compound & symmetry & method & remark & E_mix (ref. HfO₂ and TiO₂, both P42/nmc) [meV/atom] \\
\hline
ordered Hf₀.₇₅Ti₀.₂₅O₂ & I4̄2m, no. 121 & PBE+U & doubtful: the cell and its end members may not have kept one structure & -28.74 \\